Simulation summary

We ran r2SCAN meta-GGA on LiBa7W8O32 (I-4) and found that its density is 6.20 g/cm³, its energy above competing phases is 58 meV/atom, its cohesive energy is 6.28 eV/atom and its states at Fermi level is 0.31 per eV per atom.

When Co2InGe (Fm-3m) is calculated with r2SCAN meta-GGA, the bulk modulus is 150 GPa.